| Crystal | Space group | System | Theory | Specific surface energy [J m⁻²] |
|---|---|---|---|---|
| cubic Cs2HgCdF6(210) surface | Fm-3m, No. 225 | - | GGA-PBEsol | 0.4 |
| tetragonal LiGe(001) surface | I41/amd, No. 141 | - | r²SCAN | 0.2 |
| monoclinic Nd(OH)2F(10-1) surface | P21/m, No. 11 | - | r2SCAN+rVV10 | 0.6 |
| perovskite-type YRh3B(111) surface | - | - | r2SCAN+rVV10 | 2.5 |
| tetragonal Ca8GeSb(102) surface | P4mm, No. 99 | - | r2SCAN+rVV10 | 0.6 |
| WSeS | P-6m2 | (0001) surface | r2SCAN+rVV10 | 0.2 |
| hexagonal RhB(11-21) surface | P-6m2, No. 187 | - | r²SCAN | 1.5 |
| monoclinic AlWO4(11-1) surface | C2/m, No. 12 | - | r2SCAN+U+rVV10 | 1.9 |
| cubic Zr6InSb(100) surface | Pm-3, No. 200 | - | r²SCAN | 1.5 |
| Hf2Zr2CuAu | Cmmm | (100) surface | r²SCAN | 1.9 |
| monoclinic KTlGa2Te3(131) surface | P2/m, No. 10 | - | r2SCAN+rVV10 | 0.3 |
| orthorhombic TaW2B(170) surface | Cmcm, No. 63 | - | GGA-PBEsol | 3.6 |